Simulation summary

Task: estimate the r2SCAN+rVV10 result for the band of the antisymmetric Si-H stretch of SiH3 bonded to Ge (4 modes per cell) at the reacting site after the step Si2H6(g) → SiH3* + SiH3* (at the two atoms of one dimer (bare Ge and bare Ge)) on Si(001)-2×1 with all other surface sites capped by H (lateral cell size 2.4 nm²) (remark: not checked against measurements; this method's intensities are noisy on Si and Ge, and weak ones by twofold or more; the product may have lower forms).
Answer: infrared intensity per cell for polarization perpendicular to the surface 8.6 km/mol